Calculated properties

Calculations on the reaction Mo(N(CH3)2)4* → Mo(N(CH3)2)3* + N(CH3)2* on Si-terminated tetragonal MoSi2(112) precovered with 3.6 N(CH3)2 per nm² (supercell area of 1.65 nm²) with RPBE//rev-vdW-DF2 (remark: the reactant is unbound in this method, so this means little) yield a transition-state energy relative to the adsorbed reactant of 3.15 eV.